Computed values

C(CH₂CH₃)(O)CHCHCHCHCH ring adsorbed on Mo(321) | rev-vdW-DF2 | smallest bond length between C of the adsorbate and Mo of the surface: 2.23 Å | smallest bond length between O of the adsorbate and Mo of the surface: 2.09 Å | longest C–C bond in the adsorbed species: 1.56 Å | C-O bond length of the adsorbed species: 1.49 Å